Computed values

Within DFT (PBEsol), a complex of N at an interstitial site and the Ti vacancy in orthorhombic Al2Ti (Cmmm, orthorhombic) (cell chosen so that a < b) (remark: not checked against measurements) is found to have an E_f − E_f,min for N sites, Al-rich limit bounded by zero native defect formation energy of 0.38 eV, an E_f − E_f,min for N sites, Ti-rich limit bounded by zero native defect formation energy of 1.84 eV and a formation energy relative to the most stable N site, at the midpoint of the chemical potential range of 1.11 eV.